HfWTi2O8 (space group Cmmm), -3% uniaxial strain along [100]
functional: PBEsol+U
density of states within about 0.4 eV of the Fermi level: 0.272 states/eV per atom
spin polarisation near the Fermi level: 65.36 %
largest spin moment on one atom: 0.968 μB

HfTi$_{7}$Si$_{8}$ (space group Pm), -3% biaxial strain parallel to (001)
functional: DFT (PBEsol)
density of states within about 0.4 eV of the Fermi level: 0.401 states/eV per atom
energy relative to the unstrained cell: 26.65 meV/atom
mean in-plane stress, positive in tension: -9.259 GPa

MgCdCuO3 (space group Cmcm)
functional: rSCAN
remark: doubtful
density of states within about 0.4 eV of the Fermi level: 0.289 states/eV per atom

Hf$_{4}$TiTa$_{5}$Si$_{6}$ (space group P3)
functional: DFT-LDA
density of states within about 0.4 eV of the Fermi level: 0.675 states/eV per atom

In$_{3}$Ag$_{5}$O$_{4}$ (space group C2/m)
functional: DFT (PBEsol)
density of states within about 0.4 eV of the Fermi level: 0.223 states/eV per atom

Mo3ReS8 (space group #25), -1.5% biaxial strain parallel to (010)
functional: PBE+D3(BJ)
density of states within about 0.4 eV of the Fermi level: 0.229 states/eV per atom
energy relative to the unstrained cell: 6.276 meV/atom
mean in-plane stress, positive in tension: -3.765 GPa

Ru$_{4}$Pt$_{2}$NiAl$_{7}$ (space group P4mm), -1.2% uniaxial strain parallel to [110]
functional: r2SCAN meta-GGA
density of states within about 0.4 eV of the Fermi level: 0.416 states/eV per atom
energy relative to the unstrained cell: 1.884 meV/atom
uniaxial stress, positive in tension: -3.779 GPa

ZrMo3S8 (space group Pmm2), -2.4% biaxial strain in the (010) plane
functional: PBE+D3(BJ)
remark: doubtful: the average over energy may be far from the value at the Fermi level itself, and can even change the other way
density of states within about 0.4 eV of the Fermi level: 0.309 states/eV per atom

Bi$_{2}$Se (space group P$\bar{3}$m1), -0.5% biaxial strain parallel to (0001)
functional: DFT-LDA
density of states within about 0.4 eV of the Fermi level: 0.474 states/eV per atom

AlInB$_{2}$Sb$_{4}$ (space group P$\bar{4}$m2), +1% biaxial strain parallel to (110)
functional: r2SCAN meta-GGA
density of states within about 0.4 eV of the Fermi level: 0.103 states/eV per atom

Pd$_{4}$In$_{5}$Ga$_{3}$ (space group P$\bar{4}$3m)
functional: r2SCAN meta-GGA
remark: doubtful
density of states within about 0.4 eV of the Fermi level: 0.320 states/eV per atom

NbZrSi2O8 (space group I-4m2)
functional: DFT-LDA
density of states within about 0.4 eV of the Fermi level: 0.248 states/eV per atom

BAlNSb (space group P3m1), under 4 GPa pressure
functional: r2SCAN meta-GGA
density of states within about 0.4 eV of the Fermi level: 0.147 states/eV per atom

YBa2Cu3O7 (space group Pmmm)
functional: optB88-vdW
remark: doubtful
density of states within about 0.4 eV of the Fermi level: 0.297 states/eV per atom

Hf$_{4}$Ni$_{7}$Ge$_{6}$ (space group Im$\bar{3}$m), -0.8% uniaxial strain parallel to [001]
functional: DFT-LDA
density of states within about 0.4 eV of the Fermi level: 0.735 states/eV per atom

ScTa (space group Pmmn)
functional: revPBE
density of states within about 0.4 eV of the Fermi level: 0.979 states/eV per atom

GeSi$_{6}$C$_{6}$Sn (space group R3m), +1% uniaxial strain parallel to [11$\bar{2}$0]
functional: GFN1-xTB (tight binding)
density of states within about 0.4 eV of the Fermi level: 0.082 states/eV per atom

Zr$_{4}$Al$_{3}$C$_{6}$ (space group P6$_{3}$/mmc), +3% uniaxial strain parallel to [0001]
functional: AM05
density of states within about 0.4 eV of the Fermi level: 0.104 states/eV per atom

MgMn$_{6}$Sn$_{6}$ (space group P6/mmm), non-spin-polarized
functional: r2SCAN meta-GGA
remark: doubtful
density of states within about 0.4 eV of the Fermi level: 1.458 states/eV per atom

CuCo$_{5}$S$_{8}$ (space group F$\bar{4}$3m)
functional: DFT (PBEsol)
density of states within about 0.4 eV of the Fermi level: 0.556 states/eV per atom

Ta$_{2}$TiRuO$_{8}$ (space group P2/m)
functional: DFT-LDA
density of states within about 0.4 eV of the Fermi level: 0.459 states/eV per atom

SrLiSn (space group P6$_{3}$/mmc)
functional: TPSS
density of states within about 0.4 eV of the Fermi level: 0.238 states/eV per atom

Ta$_{3}$WS$_{8}$ (space group Imm2)
functional: DFT-LDA
density of states within about 0.4 eV of the Fermi level: 0.505 states/eV per atom

NbTaN$_{2}$ (space group Imm2)
functional: r2SCAN meta-GGA
density of states within about 0.4 eV of the Fermi level: 0.077 states/eV per atom
energy relative to the P-6m2 order with 25% unlike pairs: 0.934 meV/atom